First-principles data

formula & space group & theory & remark & formation energy [eV per atom] \\
\hline
Ag4 C1 O6 Si1 & Pm, no. 6 & WC & doubtful: it includes the strain energy of another functional's geometry & -1.0 \\
As4 Cd1 Ga2 Pb1 & I$\bar{4}$2m, no. 121 & PBEsol+SOC & doubtful: it includes the strain energy of another functional's geometry & -0.1 \\
Fe3 Pd8 & C2/m, no. 12 & SevenNet-l3i5 (machine-learned potential) & - & -0.1 \\
Al2 Mg1 Se4 & Ama2, no. 40 & HSE06 hybrid DFT & - & -1.1 \\